First-principles data

beta-silicon nitride, antimony replacing nitrogen, charge +1, spin 1/2, on the N site with 3 Si at a mean 1.74 Å, about Cs symmetry, nucleus: Si with 4 N at 1.72 to 1.74 Å, 4.17 Å from the atom with the most spin, mean of 2 alike | HSE06 hybrid DFT (remark: this charge is never the stable one; the isotropic part lacks core polarization) | principal ²⁹Si hyperfine value (smallest in size) -8.44 MHz | principal ²⁹Si hyperfine value (middle in size) -8.55 MHz | principal ²⁹Si hyperfine value (largest in size) -11.5 MHz
silicon, fluorine–zinc complex (F$_{\mathrm{i}}$–Zn$_{\mathrm{Si}}$), charge +1, spin 1, about Cs symmetry, nucleus: Si with 4 Si at 2.34 to 2.36 Å, 3.68 Å from the atom with the most spin | HSE06 hybrid DFT (remark: the ground state is unsure; not fully relaxed; sensitive to the k-mesh; the isotropic part lacks core polarization) | principal ²⁹Si hyperfine value (smallest in size) -4.80 MHz | principal ²⁹Si hyperfine value (middle in size) -5.20 MHz | principal ²⁹Si hyperfine value (largest in size) -14.1 MHz
alpha-quartz silica, copper replacing silicon, charge -2, spin 1/2, about C2 symmetry, nucleus: Si with 4 O at 1.56 to 1.65 Å, 3.12 Å from the atom with the most spin, mean of 2 alike | HSE06 hybrid DFT (remark: the isotropic part lacks core polarization) | principal ²⁹Si hyperfine value (smallest in size) -2.79 MHz | principal ²⁹Si hyperfine value (middle in size) -3.75 MHz | principal ²⁹Si hyperfine value (largest in size) -5.33 MHz
4H-silicon carbide (P6$_3$mc), vacancy–nitrogen complex (V$_{\mathrm{C}}$–N$_{\mathrm{C}}$), 4H polytype, charge 0, spin 1/2, on the hexagonal site of C and the quasi-cubic site of C, about Cs symmetry, nucleus: Si with 4 C at 1.87 to 1.90 Å, 3.06 Å from the atom with the most spin, mean of 2 alike | HSE06 hybrid DFT (remark: rough, as it's sensitive to the k-mesh; the isotropic part lacks core polarization) | principal ²⁹Si hyperfine value (smallest in size) -2.74 MHz | principal ²⁹Si hyperfine value (middle in size) -3.13 MHz | principal ²⁹Si hyperfine value (largest in size) -10.3 MHz